[r2SCAN ΔSCF on r2SCAN+rVV10 geometries] hydroxylated m-HfO2(-111) with terminal and bridging OH coverages of 2.3 and 2.3 nm⁻², surface Hf atom (bonded to 6 O, and to O of the adsorbate; 1.8 Å below the adsorbate-free surface's top heavy atom; one of 2 alike) beside reacted 2,2,6,6-tetramethyl-3,5-heptanedione (enol) (split into C11H19O2 (on Hf) and H (on O)), adsorbate coverage of 0.57 per nm² (remark: its lab check passed, but had no case like this; its calibration, in a metal, may not carry over; other products may be lower; less sure for a transition metal in a compound): EB(Hf 4f7/2) (adsorbate-free surface E_vac = 0, calibrated to one experimental line) = 21.45 eV